DFT results

Calculations on CdHgZn2Te4 in Pm with r2SCAN yield a hole effective mass (harmonic mean over directions) of 0.191 mₑ.
With r2SCAN+D3(BJ), we obtain for trigonal ZrTi4O10 in P-3m1, No. 164 a hole effective mass (harmonic mean over directions) of 2.809 mₑ.
Calculations on Ba3MgTa2O9 in P-3m1 (at 3 GPa) with HLE17 (remark: doubtful) yield a hole effective mass (harmonic mean over directions) of 1.538 mₑ.
With SCC-DFTB+LJ (tight binding), we obtain for triclinic C18H10S4 in P-1, No. 2 (P = 8 GPa) (remark: doubtful) a hole effective mass (harmonic mean over directions) of 1.227 mₑ.